Simulation summary

MgPd2Cd3 (space group P6/mmm) (on the lattice of MgPd2Zn3) was studied in PET-OMat-S (machine-learned potential), where its lowest optical phonon at the zone centre (negative if imaginary) equals -107.4 cm⁻¹. Within PET-OMat-S+D3(BJ) (machine-learned potential), CdGa4Bi4Te (space group R3m) (+3% biaxial strain in the (11-20) plane, other dimensions held) is found to have a lowest optical phonon at the zone centre (negative if imaginary) of 21.10 cm⁻¹.